Compound, System, Method, Remark, net Ir GPC at 100 °C [atoms/nm²]
non-plasma ALD of iridium on (100)-oriented iridium with H2 dosed after each (MeCp)Ir(CHD) pulse, "doses: 10 Pa for 2 s then 100 Pa for 10 s, with 5 s purges, chd: 1,3-cyclohexadiene", a mean-field microkinetic model on rev-vdW-DF2 (worse than guessing on published processes), "this model missed its lab check; the precursor already loosens a ligand as it lands; the model has no sink for the precursor's carbon, so any that stays limits growth; no growth of Ir; that may be false, as this functional puts deposition too far uphill", 0.00